First-principles data

oxygen vacancy near the a-ZrO2/a-Al2O3 interface, 5.7 Å into the amorphous ZrO2 from interface 1, at a site bonded to 3 Zr by HISS (remark: one site in one model; shallow levels aren't counted; a lower structure may be missing) => energetically favored charge state with the Fermi level at the top of the valence band of amorphous ZrO2 2 e, stable charge state at the CBM of amorphous ZrO2 0.00 e
H_i near the a-ZrO2/a-SiO2 interface, 1.3 Å into the amorphous SiO2 from interface 1, bonded to 1 O at charge +1, bonded to 1 Si at charge -1 by r2SCAN (remark: one site in one model; shallow levels aren't counted; its depth differs with its charge) => energetically favored charge state with the Fermi level at the top of the valence band of amorphous ZrO2 1 e, stable charge state at the CBM of amorphous ZrO2 -1 e